Calculated properties

Task: estimate the r2SCAN+SOC result for a freestanding sheet of Bi<sub>2</sub>SbAsSe<sub>3</sub>Te<sub>3</sub>.
Answer: mean electron effective mass 0.18 m_e

Task: estimate the PBEsol result for Ca<sub>2</sub>TiSnO<sub>6</sub> (Pmm2) (remark: doubtful).
Answer: mean electron effective mass 1.68 m_e